{"formula": "monoclinic AsSe2", "sg": "C2/m", "case": "nanosheet, 3L", "xc": "rVV10", "electron affinity [eV]": 4.60}
{"formula": "MgCdTe2", "sg": "R3m", "case": "Ga substituting for Mg (site 1 of 2), 1 in 8", "xc": "DFT-LDA", "remark": "doubtful", "net spin moment of the cell [μB]": 0.002, "largest spin moment on one atom [μB]": 0.001}
{"formula": "TlSe-type KInS2", "sg": "I4/mcm", "case": "(100) surface plane, t_film = 15.4 Å", "xc": "r2SCAN+SOC", "surface energy [J/m²]": 0.25}
{"formula": "orthorhombic Ag11CuSn3Sb", "sg": "Pmm2", "case": "neutral Ag vacancy defect (site 2 of 6), 32-atom supercell, referenced to the pure elements", "xc": "DFT-LDA", "remark": "doubtful: it includes the strain energy of another functional's geometry", "formation energy [eV]": 0.50}
{"formula": "double perovskite Ca2CoTeO6", "case": "(010) surface plane, t_film = 8.4 Å", "xc": "rMS-RPBEl", "ionization energy [eV]": 4.95}
{"formula": "TeO3", "sg": "R-3c", "case": "Mn substituting for Te, 25% Mn", "xc": "DFT (r2SCAN)", "net spin moment of the cell [μB]": 1, "largest spin moment on one atom [μB]": 2.057}
{"formula": "hexagonal Yb5Si3", "sg": "P63/mcm", "case": "(10-11) surface plane, t_film = 7.1 Å", "xc": "DFT (PBEsol)", "remark": "doubtful: the cells may differ in a second way, such as a distortion that only some of them made, so their differences needn't come from the stated change", "density of states within about 0.2 eV of the Fermi level [states/eV per atom]": 3.491}
{"formula": "hexagonal La3MnGa3Ge2", "sg": "P-62m", "case": "(10-10) surface plane, t_film = 12.4 Å", "xc": "hybrid DFT (HSE06)", "remark": "not the ground state; doubtful", "work function [eV]": 2.57}